[r2SCAN] Fe9Ge (space group C2/m, No. 12): cell volume per atom = 11.8 Å³ per atom